Calculated properties

Sn₂TeSe₆ in P-31m
functional: DFT-LDA
remark: doubtful: it includes the strain energy of another functional's geometry
formation energy: -0.22 eV atom⁻¹

Ag₃POSe₃ in Cm
functional: HSE
formation energy: -0.45 eV atom⁻¹

YPt₂Sn in P6₃/mmc
functional: AM05
remark: doubtful: it includes the strain energy of another functional's geometry
formation energy: -1.00 eV atom⁻¹

TaWPtS₆ in Cm
functional: DFT-LDA
remark: doubtful: it includes the strain energy of another functional's geometry
formation energy: -0.87 eV atom⁻¹

BaIn₄P₂ in C2/m
functional: PET-OMAD-S (machine-learned potential)
formation energy: -0.27 eV atom⁻¹

AuAlS2 in R3m
functional: GGA-PBEsol
formation energy: -0.57 eV atom⁻¹

Ba₃La₆CoCu₂ in P-31m
functional: mBEEF
remark: doubtful: it includes the strain energy of another functional's geometry
formation energy: 0.01 eV atom⁻¹

La₂C₂N₄ClF in Pm
functional: r²SCAN
formation energy: -1.70 eV atom⁻¹

Pt3NiS8 in R-3m
functional: rev-vdW-DF2
formation energy: -0.43 eV atom⁻¹

Au12Bi3Sb in Fmm2
functional: TM
remark: doubtful: it includes the strain energy of another functional's geometry
formation energy: 0.04 eV atom⁻¹

MgAl in C2/m
functional: RPA@r2SCAN
formation energy: 0.00 eV atom⁻¹

ScPd₅In₂ in I4/mmm
functional: r²SCAN
formation energy: -0.69 eV atom⁻¹

Rb4Mg2SnSi in Amm2
functional: mBEEF
formation energy: -0.07 eV atom⁻¹

ordered LaPdZn₀.₅Cd₀.₅ in P-3m1
functional: HSE
remark: doubtful: it includes the strain energy of another functional's geometry
formation energy: -0.72 eV atom⁻¹

C5H5Cl3GaN in P21/c
functional: HSE06+D3(BJ)
formation energy: -0.43 eV atom⁻¹

CaCo2Ge2 in I4/mmm
functional: r2SCAN+rVV10
formation energy: -0.42 eV atom⁻¹

Au₃I₂ClBr₆ in C2/m
functional: r²SCAN
formation energy: -0.13 eV atom⁻¹

CoCu₃Al₄ in P4/mmm
functional: vdW-DF-cx
remark: doubtful: it includes the strain energy of another functional's geometry
formation energy: -0.28 eV atom⁻¹

LaPd₃Ni₂ in P6/mmm
functional: HSE
remark: doubtful: it includes the strain energy of another functional's geometry
formation energy: -0.47 eV atom⁻¹

GeBi₂Se₂Te₂ in R-3m
functional: GGA-PBEsol
formation energy: -0.04 eV atom⁻¹

RbAg₂TlSe₂ in C2/m
functional: PET-MAD-S 1.6 (machine-learned potential)
formation energy: -0.57 eV atom⁻¹

Ti₃Fe₂Ag in P4/mmm
functional: GGA-PBEsol
formation energy: -0.30 eV atom⁻¹

Rb₂HgSe₂ in C2/m
functional: PBEsol+D3
remark: doubtful: it includes the strain energy of another functional's geometry
formation energy: -0.82 eV atom⁻¹

ordered Ta₀.₅Nb₀.₅Zn₃ in P4/mmm
functional: SevenNet-l3i5 (machine-learned potential)
formation energy: -0.12 eV atom⁻¹

SrCd₂F₆ in C2/m
functional: DFT-LDA
formation energy: -3.00 eV atom⁻¹

RbMgP in P4/nmm
functional: r²SCAN
formation energy: -0.78 eV atom⁻¹

ordered Cd₀.₅Hg₀.₂₅Zn₀.₂₅Se in Pm
functional: r²SCAN
formation energy: -0.63 eV atom⁻¹

Mn₃PdNi₄ in Pmm2
functional: PET-OMat-S (machine-learned potential)
remark: not the ground state
formation energy: 0.00 eV atom⁻¹

YRu in P63/mmc
functional: WC
formation energy: -0.22 eV atom⁻¹

LuScNb2Si2 in Ima2
functional: SevenNet-0 (machine-learned potential)
remark: doubtful: it relaxed to a cell whose proportions differ from the given one's by over 8%
formation energy: -0.64 eV atom⁻¹

MgGeS₂ in P4/mmm
functional: PET-OMat-S (machine-learned potential)
formation energy: -0.79 eV atom⁻¹

LaPdGa in P-6m2
functional: HSE
remark: doubtful: it includes the strain energy of another functional's geometry
formation energy: -0.95 eV atom⁻¹